Computed values

r2SCAN shifted to the HSE06 gap run on MgCd2O3 [Cmc21] finished: n∞ = 1.96, ε∞ = 3.86, index of refraction at 589 nm = 2.14, long-wavelength birefringence = 0.005, refractive-index anisotropy at 589 nm = 0.023, photon energy hν at the 1 per micron onset of direct absorption = 2.29 eV
r2SCAN shifted to the HSE06 gap run on SrSn(PO4)2 [C2/m] finished: n∞ = 1.65, ε∞ = 2.71, index of refraction at 589 nm = 1.66, long-wavelength birefringence = 0.041, refractive-index anisotropy at 589 nm = 0.043, Abbe number Vd = 68
r2SCAN+rVV10 shifted to the HSE06 gap run on PdSeICl [P-1] finished: n∞ = 2.99, ε∞ = 8.95, index of refraction at 589 nm = 4.42, long-wavelength birefringence = 0.642, refractive-index anisotropy at 589 nm = 1.180, photon energy hν at the 1 per micron onset of direct absorption = 1.86 eV
r2SCAN shifted to the HSE06 gap run on Li2CaNb2O7 [Imm2] finished: n∞ = 2.06, ε∞ = 4.25, index of refraction at 589 nm = 2.12, long-wavelength birefringence = 0.065, refractive-index anisotropy at 589 nm = 0.070, Abbe number Vd = 27